Q: What does r2SCAN+rVV10 give for a surface Ru atom (bonded to 9 Ru, and to Hf of the adsorbate; level with the adsorbate-free surface's top heavy atom) beside reacted HfCp2Me2 (split into C11H13Hf (on Ru) and CH3 (on Ru)) on bare Ru(0001) (coverage 0.99 per nm²) (remark: other products may be lower)?
A: The shortest bond length Ru-Ru is 2.58 Å, the longest bond length Ru-Ru is 2.75 Å and the bond length Ru-Hf (to the adsorbate) is 2.81 Å.